Calculated properties

CuZn2InSe4 (I-42m) was studied in r2SCAN+rVV10, where its net magnetic moment μ equals 0.00 Bohr magnetons per atom.

MgO<sub>3</sub>Zn<sub>2</sub> (Imm2) was studied in DFT-r2SCAN, where its net magnetic moment μ equals 0.00 Bohr magnetons per atom.

Within DFT-r2SCAN, Cd<sub>2</sub>CuGaTe<sub>4</sub> (I-42m) is found to have a net magnetic moment μ of 0.00 Bohr magnetons per atom.

Within DFT-HSE06, CaN<sub>2</sub>Zn<sub>2</sub> (P-3m1) is found to have a net magnetic moment μ of 0.00 Bohr magnetons per atom.

strontium tetraborate (Pmn2<sub>1</sub>) was studied in r2SCAN+rVV10, where its net magnetic moment μ equals 0.00 Bohr magnetons per atom.

Within DFT-PBEsol, TiNb3C4 (Cmmm) is found to have a net magnetic moment μ of 0.00 Bohr magnetons per atom.

BiSi<sub>2</sub>Zr<sub>5</sub> (I4/mcm) was studied in DFT-r2SCAN, where its net magnetic moment μ equals 0.00 Bohr magnetons per atom.

K3Sr (Pm-3m) was studied in DFT-r2SCAN, where its net magnetic moment μ equals 0.00 Bohr magnetons per atom.